DFT results

According to evGW0@r2SCAN, Mg3ZnSe3Te (Pm) has a calculated smallest direct gap of 3.597 eV.

At the HSEsol level, Sc3AlN4 (C2/m) shows a calculated smallest direct gap of 2.380 eV.

According to sX-LDA, GaAl2B2As5 (R3m) has a calculated smallest direct gap of 0.693 eV.

According to M11, GaSb2O4Br (P4/mmm) (on the lattice of InSb2O4Br) has a calculated smallest direct gap of 7.042 eV and a median energy of the optical transitions of 11.36 eV.

According to PBEsol0+SOC, Cu2Sc2STe3 (C2) has a calculated smallest direct gap of 1.531 eV.

At the r²SCAN level, K2CaCdBiSb (I2_12_12_1) shows a calculated smallest direct gap of 0.818 eV.

At the HSE06 level, silicon diselenide (I-42d) (+2.4% biaxial strain in the (001) plane) shows a calculated smallest direct gap of 3.588 eV.

In experiments on unstrained SiC (3C, F-43m), the smallest direct gap is 6.0 eV (298 K). At the PBE0 level, silicon carbide (P4_2/mnm) (-3% uniaxial strain along [100], other dimensions held) shows a calculated smallest direct gap of 4.268 eV.